At the r2SCAN+rVV10 level, the reaction Mo(MeCp)(CO)2(NO) → Mo(MeCp)(CO)(NO)* + CO (Mo(MeCp)(CO)2(NO) = dicarbonyl(methylcyclopentadienyl)(nitrosyl)molybdenum) on NH2/NH-terminated amorphous Si3N4 (4.3 NH2/nm², 4.3 NH/nm²) (slab cell with a surface area of 1.16 nm²) (remark: one patch of a glass that a learned potential made; the slab has a lower form) shows a dTS(Mo–N) of the bond formed in the reaction of 2.22 Å, a dTS(Mo–C) of the bond cleaved in the reaction of 2.54 Å, a lower bound on the imaginary frequency of the transition state of 198 cm^-1 and a zero-point correction to the activation energy measured from the separated reactants of -0.01 eV.
At the r2SCAN+rVV10 level, the reaction Mo(NtBu)2(NMe2)2 → Mo(NtBu)(NMe2)2* + NtBu* (Mo(NtBu)2(NMe2)2 = bis(tert-butylimido)bis(dimethylamido)molybdenum) on clean (110) surface of molybdenum (slab cell with a surface area of 1.54 nm²) shows a dTS(Mo–N) of the bond cleaved in the reaction of 3.67 Å, a lower bound on the imaginary frequency of the transition state of 102 cm^-1 and a zero-point correction to the activation energy measured from the separated reactants of -0.06 eV.
At the r2SCAN+rVV10 level, the reaction Mo(NMe2)4 → Mo(NMe2)3* + NMe2* (Mo(NMe2)4 = tetrakis(dimethylamido)molybdenum) on clean (111) surface of platinum (slab cell with a surface area of 1.07 nm²) (remark: crowded by its periodic images; its electronic state is in doubt; other bonds change too) shows a dTS(Mo–N) of the bond cleaved in the reaction of 2.73 Å and a lower bound on the imaginary frequency of the transition state of 43 cm^-1.